First-principles data

We ran HSE06 hybrid DFT on SrPtAs (P63/mmc) (r2SCAN structure) and found that its ρλ along the a axis at constant λ is 11.0 ×10⁻¹⁶ Ω m², its ρ₀λ product along c (constant mean free path approximation) is 86.3 ×10⁻¹⁶ Ω m² and its constant-mean-free-path ρλ (harmonic mean over the three principal axes) is 15.5 ×10⁻¹⁶ Ω m².